Calculated properties

1. Y6CSe5 (#12): DFT-r2SCAN R at λ = 450 nm 21 %, R at λ = 550 nm 13 %, R at λ = 633 nm 25 %, R at λ = 650 nm 30 %
2. TiNbSnC (titanium niobium tin carbide) (#164): DFT-r2SCAN DOS at EF with SOC 0.45 per eV per atom
3. AlCrIrO6 (P42nm): r²SCAN+U shifted to the HSE06 gap no(589 nm) 1.17, c-axis refractive index at 589 nm 1.87
4. LaRh2Zn2B (P4/mmm): DFT-r2SCAN formation energy -0.62 eV per atom
5. C7H10O5 (#1): r²SCAN+rVV10 hole effective mass at 9 degrees from the direction perpendicular to the ab plane 15 m0, hole mass mh along the reciprocal axis b* 19 m0, effective mass of holes at 3° to the a-axis 29 m0
6. Sc3CoNi8 intermetallic (#160): DFT-r2SCAN elastic shear modulus 76.2 GPa, Young's modulus E 197 GPa, Poisson's ratio ν 0.30, mass density 7.14 g/cc, bulk modulus 161 GPa, A^U 0.26
7. CrOBr (#59): r²SCAN+U+rVV10 saturation magnetic polarisation Js 0.67 T
8. CrSnTe3 (chromium tin telluride) (#11), Mössbauer signal from 119Sn nuclei: r²SCAN+rVV10 Sn isomer shift δ (vs. CaSnO3 or SnO2) 2.66 mm/s, quadrupole splitting (QS) at the Sn site 0.19 mm/s, main component Vzz of the EFG tensor at Sn -2.04 ×10²¹ V/m², EFG asymmetry (Sn) 0.87